First-principles data

Crystal; Space group; Case; Functional; Remark; Result
an adlayer of atomic H on Ir(111); -; 1.03 nm² cell; RPBE//rev-vdW-DF2; -; "mean formation energy per adsorbate (1.0 per nm², against H2(g)) -0.37 eV; mean formation energy per adsorbate (3.9 per nm², against H2(g)) -0.37 eV; mean formation energy per adsorbate (5.8 per nm², against H2(g)) -0.35 eV; mean formation energy per adsorbate (7.8 per nm², against H2(g)) -0.33 eV; mean formation energy per adsorbate (9.7 per nm², against H2(g)) -0.32 eV; mean formation energy per adsorbate (11.6 per nm², against H2(g)) -0.31 eV"
bare Mo(110) surface; -; "Mo(CO)6 adsorbed on a full inhibitor layer of pyridine (bound by pyridine → C5H4N* + ½ H2; 4.6 per nm²), less one molecule per cell,, 1.54 nm² of surface per supercell"; r2SCAN+rVV10; "not checked against measurements; it binds more strongly between the inhibitors"; molecular adsorption energy (negative if bound) -0.51 eV
a-InGaZnO4 cooled at a rate of 270 × 10¹² K/s; -; "Ga atom (bonded to 5 O; 2.98 Å from the defect) at an O vacancy (charge +2; the missing O was bonded to 1 In and 2 Ga; nearest metals Ga at 2.1 Å, In at 2.2 Å, Ga at 2.4 Å, Zn at 3.0 Å and Ga at 3.0 Å)"; LAK on r2SCAN geometries; "such values missed their lab check; a learned potential made the glass; includes a lasting rearrangement of the glass"; quadrupole coupling C_Q of ⁷¹Ga 6.5 MHz
gaseous TiMeCl; -; name: chloro(methyl)titanium; PBE0-D3(BJ)//ωB97X-D3(BJ); "not checked against measurements; a ground state's spin is unsure"; "adiabatic electron affinity 0.78 eV; anion vertical detachment energy 0.86 eV"
amorphous In-Ga-Zn oxide (In:Ga:Zn = 5:1:3); -; O atom (neighbours In at 2.03 Å (which has 6 O), In at 2.08 Å (6 O), Zn at 2.11 Å (5 O), In at 2.27 Å (6 O)), defect-free, quenched sample 2, 1 eV broadening, energy scale calibrated to ZnO's measured peak; r2SCAN with half a core hole; "such values missed their lab check; a learned potential made the glass"; "onset of the O K-edge absorption (where the cross-section reaches 0.25 Mb) 531.44 eV; centroid of the O K-edge absorption (over 528 to 548 eV) 538.64 eV; peak energy of the O K-edge absorption (1st of 3 peaks) 533.3 eV; peak energy of the O K-edge absorption (2nd of 3 peaks) 535.9 eV; peak energy of the O K-edge absorption (3rd of 3 peaks) 542.3 eV"
methylated amorphous SiO2 (a model of SiOCH), with 2.8 Si-CH3 and 1.4 OH per nm²; -; "RuO4 adsorbed on a full inhibitor layer of bis(dimethylamino)dimethylsilane (bound by SiMe2(NMe2)2 + H* → SiC4H12N* + C2H7N; 0.7 per nm²), 1.45 nm² cell"; HSE06-D3(BJ)//r2SCAN+rVV10; "not checked against measurements; one patch of a glass that a learned potential made; the slab may have a lower form"; molecular adsorption energy (negative if bound) -0.48 eV
gaseous BHF2; -; name: difluoroborane; r2SCAN-D4//ωB97X-D3(BJ); this method's mean absolute error is over its lab check's limit; vertical ionization energy 13.74 eV
zinc-blende GeSi; F-43m; point defect Fe_Ge, ordered configuration, -1 charge state, spin moment 1 μB, carrier scattering excluded, defect density 1e20 cm⁻³; HSE06 (partly with r2SCAN force constants) + T-matrix and Boltzmann transport; "the same calculation in r2SCAN missed its lab check on dopants that give free carriers; leaves out scattering by the defect's spin or reorientation; rough, as its electronic state depends on the k-points; the real, disordered material conducts heat much less well"; "reduction of the lattice thermal conductivity at 300 K 77 %; added thermal resistivity at 300 K 25 m K/kW"
an isolated pair of neutral S and Rb atoms; -; lowest electronic state found, relative to the separate atoms; scalar-relativistic MP2; not checked against measurements; "interaction energy (1.1 Å apart) 81.94 eV; interaction energy (1.2 Å apart) 53.93 eV; interaction energy (1.3 Å apart) 35.64 eV; interaction energy (1.4 Å apart) 23.84 eV; interaction energy (1.5 Å apart) 16.24 eV; interaction energy (1.6 Å apart) 11.24 eV"
amorphous Si4O5N2; -; one NH3 molecule, at one cell's bottleneck, centred 2.31 Å from the nearest atom of the undisturbed glass, closest contact H to O 1.96 Å; r2SCAN+rVV10; "not checked against measurements; a learned potential made the glass; one of the path's saddles is unconfirmed, so the barrier may be too low"; "barrier to permeation (highest point of the easiest path through the glass, relative to the free gas) 0.27 eV; barrier to diffusion (highest point of the easiest path through the glass, relative to the lowest site) 1.48 eV; zero-point correction to the barrier to permeation 0.11 eV"
migration of the N atom from a deeper site toward the Si-terminated (111) surface of NiSi2; -; 2.0 N/nm², most stable site at 2.58–5.16 Å depth → most stable site at depth ≤ 2.58 Å; rev-vdW-DF2 + harmonic transition-state theory; "not checked against measurements; a whole plane shifted sideways, so it may depend on the slab's size; a lower minimum on the inner side makes the barrier from there higher"; "log10 of the rate constant in s⁻¹ (200 °C) 8.1; log10 of the rate constant in s⁻¹ (300 °C) 9.0; log10 of the rate constant in s⁻¹ (400 °C) 9.5"
w-Al0.83Sc0.17N:Ga with Ga at 50% of cation sites; -; zero stress, one Ga24Al16Sc8N48 SQS supercell, best unconstrained minimum-energy path found for switching 48 f.u.; r2SCAN; not checked against measurements; switching barrier 90.2 meV per formula unit